Formula & Space group & Case & Method & Remark & Surface energy [J/m²] & lab value \\
\hline
Ag & Fm-3m & (111) surface, 9.4 Å film & rev-vdW-DF2 & doubtful: it includes the strain energy of another functional's geometry & 0.99 & Ag (Fm-3m): mean surface energy 1.14 J/m² (crystal-vapour) \\
CuPt-ordered Ga2AsSb & R3m & (11-20) surface, 8.3 Å film & PBEsol & - & 0.55 & - \\
TiGeSi & C2/c, No. 15 & (001) surface, 6.5 Å thick & revPBE & doubtful: it includes the strain energy of another functional's geometry & 1.51 & - \\
InCu2Sb & P-6m2 & (11-20) surface, 12.6 Å film & r2SCAN+rVV10 & - & 1.08 & - \\
iron(II) oxide & P4₂/mmc, No. 131 & (101) surface, 9.9 Å thick & PBEsol & not the ground state; doubtful: it includes the strain energy of another functional's geometry & 0.78 & - \\
cesium triiodide & Pnma, No. 62 & (010) surface, 10.2 Å thick & r2SCAN+rVV10 & doubtful: it includes the strain energy of another functional's geometry & 0.14 & - \\
magnesium oxide & - & (001) surface, 10.5 Å thick & PET-OMat-S (machine-learned potential) & - & 0.89 & surface energy 1.15 J/m² (rock-salt, (001) face) \\
FeB-type titanium monosilicide & Pnma, No. 62 & (001) surface, 7.4 Å thick & LDA & - & 2.86 & - \\
η-AuSn4 & Ccce & (001) surface, 13.0 Å film & PBEsol & - & 0.61 & - \\
LiZn₃ & P6₃/mmc, No. 194 & (0001) surface, 6.4 Å thick & r2SCAN & - & 0.94 & - \\
bronze-phase titanium dioxide & - & (001) surface, 12.7 Å thick & PBE & - & 0.39 & TiO2 (rutile, P42/mnm): mean surface energy 2.2 J/m² (calorimetry) \\
TlIn & R-3m & (11-20) surface, 7.0 Å film & r2SCAN & doubtful: it includes the strain energy of another functional's geometry & 0.34 & - \\
MgTiAgTl & F4̄3m, No. 216 & (110) surface, 7.2 Å thick & r2SCAN & - & 0.92 & - \\
B₂NP & P3m1, No. 156 & (112̄0) surface, 4.3 Å thick & PBE & - & 0.44 & - \\
ScTlSe₂ & R3̄m, No. 166 & (112̄0) surface, 3.9 Å thick & LAK & doubtful: it includes the strain energy of another functional's geometry & 0.29 & - \\
rutile-type silica & - & (001) surface, 4.0 Å thick & RPBE & doubtful: it includes the strain energy of another functional's geometry & 2.75 & SiO2 (phase not stated): mean surface energy 0.287 J/m² \\
GaBSb₂ & R3m, No. 160 & (112̄0) surface, 8.1 Å thick & PET-OMAD-S (machine-learned potential) & - & 0.52 & - \\
Co₂NiSi₆ & P3̄m1, No. 164 & (112̄0) surface, 3.8 Å thick & r2SCAN+rVV10 & - & 1.93 & - \\
ε-Cu3Sn & Pmmn & (100) surface, 8.5 Å film & PET-OMAD-S (machine-learned potential) & - & 1.03 & - \\
iron & Fm3̄m, No. 225 & (110) surface, 8.4 Å thick & PW91 & doubtful & 3.44 & Fe (bcc, Im-3m): mean surface energy 2.1 J/m² \\
Sc₃InAlN₅ & Cm, No. 8 & (010) surface, 8.9 Å thick & PET-MAD-S 1.6+D3(BJ) (machine-learned potential) & - & 1.55 & - \\
aluminum nitride & - & (101̄0) surface, 8.1 Å thick & MS2 & doubtful: it includes the strain energy of another functional's geometry & 2.28 & - \\
Hf₂Ta₃C₅ & I4/mmm, No. 139 & (110) surface, 4.5 Å thick & MACE-MPA-0 (machine-learned potential) & - & 2.00 & - \\
NiTeSe & P3m1, No. 156 & (112̄0) surface, 3.7 Å thick & WC & doubtful: it includes the strain energy of another functional's geometry & 0.48 & - \\
Pd & Fm-3m & (111) surface, 11.2 Å film & LDA & doubtful: it includes the strain energy of another functional's geometry & 1.89 & Pd (fcc, Fm-3m): mean surface energy 2.1 J/m² \\
rhombohedral germanium telluride & - & (112̄0) surface, 10.4 Å thick & PBEsol & - & 0.40 & - \\
indium phosphide & - & (110) surface, 8.3 Å thick & MACE-MPA-0 (machine-learned potential) & - & 0.56 & surface energy 0.86 J/m² (single crystal, (110) face, indentation bend fracture) \\
ε-FeSi-type nickel monosilicide & - & (001) surface, 6.7 Å thick & LDA & doubtful: it includes the strain energy of another functional's geometry & 1.42 & - \\
orthorhombic lithium indium selenide & - & (010) surface, 17.1 Å thick & MACE-MPA-0+D3(BJ) (machine-learned potential) & - & 0.56 & - \\
α-tantalum & - & (110) surface, 13.9 Å thick & PBE & doubtful: it includes the strain energy of another functional's geometry & 2.35 & Ta (Im-3m): mean surface energy 2.5 J/m² (solid-vapor, at the melting point) \\
TaN & P-62m & (10-10) surface, 16.5 Å film & MACE-MPA-0 (machine-learned potential) & - & 1.73 & - \\
OsSbS & P2₁/c, No. 14 & (001) surface, 11.6 Å thick & PBE & doubtful: it includes the strain energy of another functional's geometry & 1.30 & - \\